DFT results

* non-crystalline Si₃N₄ with 4.3 surface NH₂ and 4.3 surface NH per square nanometer, reaction N-H* + Hf(NMe2)4 → N-Hf(NMe2)3* + HNMe2 (Hf(NMe2)4 = tetrakis(dimethylamido)hafnium) at a full inhibitor layer of acetic acid (bound by AcOH + NH2* → C2H3O2* + NH3; 4.3 per nm²), less one molecule per cell,, 1.16 nm² cell, gas at 10 Pa: transition-state theory on ωB97M-V//r2SCAN+rVV10 (remark: not checked against measurements; its edge-sharing tetrahedra may be unusually reactive; one patch of a glass that a learned potential made; the slab has a lower form; with estimated vibrations) Arrhenius activation energy at 250 °C, relative to the adsorbed state 1.26 eV, log10 of the rate constant from the adsorbed state in s⁻¹ at 250 °C 1.0, log10 of the backward rate constant (s⁻¹) at 250 °C 2.4, log10 γ (γ = reaction probability per collision) at 250 °C -9.3
* amorphous SiO₂ film surface with an areal OH density of 4.1/nm², reaction O-H* + HfCp(OMe)3 → O-Hf(C5H5)(OMe)2* + MeOH (HfCp(OMe)3 = (cyclopentadienyl)trimethoxohafnium), 1.45 nm² cell, gas at 10 Pa: transition-state theory on rev-vdW-DF2//r2SCAN+rVV10 (remark: this method missed its lab check on sticking probabilities; one patch of a glass that a learned potential made; the slab has a lower form) Arrhenius activation energy at 250 °C, relative to the adsorbed state 0.27 eV, log10 of the rate constant from the adsorbed state in s⁻¹ at 250 °C 9.9, log10 of the backward rate constant (s⁻¹) at 250 °C 7.4, log10 γ (γ = reaction probability per collision) at 250 °C -0.3
* clean Ru(0001) surface, reaction Ru(tmm)(CO)3 → C7H5O3Ru* + H* (by C-H scission; Ru(tmm)(CO)3 = tricarbonyl(trimethylenemethane)ruthenium) at a full inhibitor layer of thiophene (bound by thiophene → C4H4S*; 2.5 per nm²), less one molecule per cell,, 1.57 nm² cell, gas at 10 Pa: transition-state theory on optB88-vdW//r2SCAN+rVV10 (remark: not checked against measurements; from a constrained structure, not a true saddle; the rate leaves out the wait in a deeper state, so may be far too fast; the top may be a constrained point on the way into the layer; with estimated vibrations) Arrhenius activation energy at 250 °C, relative to the adsorbed state 0.42 eV, log10 of the rate constant from the adsorbed state in s⁻¹ at 250 °C 8.8, log10 of the backward rate constant (s⁻¹) at 250 °C 1.3, log10 γ (γ = reaction probability per collision) at 250 °C -1.6
* amorphous Al₂O₃ film surface with an areal OH density of 7.2/nm², reaction O-H* + WCl5 → O-WCl4* + HCl at a full inhibitor layer of acetylacetone (enol) (bound by Hacac + OH* → C5H7O2* + H2O; 3.6 per nm²), 1.11 nm² cell, gas at 10 Pa: transition-state theory on r2SCAN+rVV10 (remark: not checked against measurements; a surface atom is drawn up, over an unknown barrier; an unconfirmed saddle; one patch of a glass that a learned potential made; the slab has a lower form; with estimated vibrations) Arrhenius activation energy at 400 °C, relative to the adsorbed state 1.50 eV, log10 of the prefactor of the reaction from the adsorbed state in s⁻¹ at 400 °C 12.1, log10 of the rate constant from the adsorbed state in s⁻¹ at 400 °C 0.9, log10 of the backward rate constant (s⁻¹) at 400 °C 3.9, log10 γ (γ = reaction probability per collision) at 400 °C -11.8
* pristine TiN(100), reaction MoCl5 → MoCl4* + Cl* at a full inhibitor layer of butylphosphonic acid (bound by BuPO3H2 → PC4H10O3* + ½ H2; 5.6 per nm²), less one molecule per cell,, 1.78 nm² cell, gas at 10 Pa: transition-state theory on r2SCAN+rVV10 (remark: not checked against measurements; an unconfirmed saddle; each molecule is taken to wait as the bound ion; the adsorbed precursor is ionized, so this holds only at about one per cell; with estimated vibrations) Arrhenius activation energy at 400 °C, relative to the adsorbed state 0.73 eV, log10 of the prefactor of the reaction from the adsorbed state in s⁻¹ at 400 °C 10.8, log10 of the rate constant from the adsorbed state in s⁻¹ at 400 °C 5.3, log10 of the site-normalized forward reaction rate in s⁻¹ at 400 °C, treating the reaction as irreversible 3.9
* clean Mo(110) surface, reaction Mo(PhEt)2 → C16H19Mo* + H* (by C-H scission; Mo(PhEt)2 = bis(ethylbenzene)molybdenum) at a full inhibitor layer of bis(dimethylamino)dimethylsilane (bound by SiMe2(NMe2)2 → SiC6H17N2* + ½ H2; 2.0 per nm²), less one molecule per cell,, 1.54 nm² cell, gas at 10 Pa: transition-state theory on rev-vdW-DF2//r2SCAN+rVV10 (remark: not checked against measurements; a spectator ligand has slipped on or left its metal; with estimated vibrations) Arrhenius activation energy at 250 °C, relative to the adsorbed state 0.07 eV, log10 of the rate constant from the adsorbed state in s⁻¹ at 250 °C 12.4, log10 of the backward rate constant (s⁻¹) at 250 °C 9.4
* clean W(110) surface, reaction SiH2(NEt2)2 → SiH(NEt2)2* + H* (SiH2(NEt2)2 = bis(diethylamino)silane) at a full inhibitor layer of (dimethylamino)trimethylsilane (bound by SiMe3(NMe2) → SiC5H14N* + ½ H2; 2.0 per nm²), less one molecule per cell,, 1.48 nm² cell, gas at 10 Pa: transition-state theory on rev-vdW-DF2//r2SCAN+rVV10 (remark: not checked against measurements; with estimated vibrations) Arrhenius activation energy at 250 °C, relative to the adsorbed state 0.04 eV, log10 of the rate constant from the adsorbed state in s⁻¹ at 250 °C 12.7, log10 of the backward rate constant (s⁻¹) at 250 °C 11.1, log10 γ (γ = reaction probability per collision) at 250 °C 0.0
* amorphous HfO₂ film surface with an areal OH density of 6.7/nm², reaction [C2H5O]* + HfCl4 → Cl* + [C2H5O]HfCl3 at a full inhibitor layer of ethanol (bound by EtOH + OH* → C2H5O* + H2O; 5.9 per nm²), less one molecule per cell,, 1.19 nm² cell, gas at 10 Pa: transition-state theory on r2SCAN+rVV10 (remark: not checked against measurements; from a constrained structure, not a true saddle; one patch of a glass that a learned potential made; the top may be a constrained point on the way into the layer; with estimated vibrations) Arrhenius activation energy at 250 °C, relative to the adsorbed state 0.14 eV, log10 of the prefactor of the reaction from the adsorbed state in s⁻¹ at 250 °C 12.1, log10 of the rate constant from the adsorbed state in s⁻¹ at 250 °C 10.7, log10 γ (γ = reaction probability per collision) at 250 °C -1.3